DFT results

compound  space group  system  theory  remark  result
cubic Pd₂P  No. 225  Pt atom occupying a Pd lattice site (PtPd), 1/16 substitution  SCAN+rVV10  -  DOS near EF (about ±0.4 eV) 0.644 states/eV per atom
germanium(II) selenide (GeSe)  -  2D form  DFT (r2SCAN)  doubtful  E_vac − E_VBM 5.9 eV